Simulation summary

Q: What does r²SCAN molecular dynamics give for the recoil ejection of GaF from the surface of rearranged form of bare β-Ga2O3(010), then modified (O replaced by 2 F: 0.7 per nm²) (kick along the outward normal to the group GaF as a whole with ligands that it shared with its neighbours, which has 3 Ga-O and 1 F-Ga bonds to the surface and whose Ga lies 0.53 Å below the highest atom, 1.37 nm² cell at 0 K, one trajectory after a recoil of 16.23 eV)?
A: The instantaneous restoring force experienced by the GaF moiety at time 87.95 fs is 0.71 eV/Å, the instantaneous restoring force experienced by the GaF moiety at time 106.66 fs is 0.37 eV/Å and the instantaneous restoring force experienced by the GaF moiety at time 123.94 fs is 0.17 eV/Å.